r²SCAN gives an O atom (bonded to 3 In and 1 Zn; 3.24 Å from the defect) at an O vacancy (charge +2; the missing O was bonded to 2 In and 2 Zn; nearest metals Zn at 2.4 Å, In at 2.6 Å, Zn at 2.6 Å, In at 2.7 Å and In at 3.3 Å) in amorphous In-Ga-Zn oxide (In:Ga:Zn = 5:1:3) (remark: not checked against measurements; a learned potential made the glass; includes a lasting rearrangement of the glass; without the cell's charged background, about 0.2 eV higher per unit of positive charge; with the core hole its sign may differ) an initial-state oxygen 1s core-electron binding energy minus its mean value in the film without defects of 0.06 eV and a change in the atom's initial-state O 1s binding energy on introducing the defect of 0.05 eV. r²SCAN predicts that an O atom (bonded to 1 In and 2 Ga; 2.95 Å from the defect) at an O vacancy (charge +2; the missing O was bonded to 2 Ga and 1 Zn; nearest metals Ga at 2.5 Å, Zn at 2.7 Å, Ga at 2.7 Å, Ga at 2.9 Å and Ga at 3.1 Å) in amorphous phase of In-Ga-Zn-O with 1:2:1 cation stoichiometry (remark: not checked against measurements; a learned potential made the glass; without the cell's charged background, about 0.2 eV higher per unit of positive charge; with the core hole its sign may differ) has an initial-state oxygen 1s core-electron binding energy minus its mean value in the film without defects of -0.02 eV and a change in the atom's initial-state O 1s binding energy on introducing the defect of 0.20 eV.